According to PBE, L12 Pt3Ga has a bulk modulus of 216 GPa.

At the MACE-MPA-0 (machine-learned potential) level, Nb3WSi8 (#71) shows a bulk modulus of 201 GPa.

At the EAM (force field) level, body-centered cubic Mg shows a bulk modulus of 57 GPa. Experimentally, Mg (P63/mmc) has a bulk modulus of 34 GPa (polycrystal, 293 K).

According to PBEsol, CoRuAl2 (#123) has a bulk modulus of 203 GPa.